GGA-PBEsol predicts that the band of the scissor of SiH2 bonded to C and Si (one mode per cell) at the reacting site after the step SiH3CH3(g) → SiH2CH3* + H* (at the two atoms of one dimer (bare Si and bare Si)) on clean Si(001)-2×1 (2.4 nm² cell) (remark: not checked against measurements; the product may have lower forms; rough, from few k-points) has an in-plane IR intensity per cell (x + y) of 87 km/mol.
GGA-PBEsol predicts that the band of the bend of OH bonded to Si (mixed with the Si-O stretch of OH bonded to Si; the higher in wavenumber of 2 such; 2 modes per cell) at the reacting site before the step O-H* + O-MoCl4* → (O)2MoCl3* + HCl (earlier: MoCl5 binds at O-H and loses Cl as HCl) on amorphous SiO2 with 4.1 OH per nm² (1.5 nm² cell) (remark: not checked against measurements; one small patch, and a learned potential made the glass) has an IR intensity per cell from the dynamic dipole normal to the surface of 22 km/mol.